First-principles data

When tetragonal CdCa₂N₂ (space group I4/mmm) is calculated with r2SCAN's bands and phonons, by Fröhlich's formula, the larger of the electron and hole Fröhlich coupling constants, using r2SCAN phonons is 1.5. When wurtzite-derived magnesium germanium nitride is calculated with r2SCAN's bands and phonons, by Fröhlich's formula, the larger of the electron and hole Fröhlich coupling constants, using r2SCAN phonons is 1.4. When CsYCdSe3 (space group Cmcm) is calculated with r2SCAN's bands and phonons, by Fröhlich's formula, the larger of the electron and hole Fröhlich coupling constants, using r2SCAN phonons is 2.4.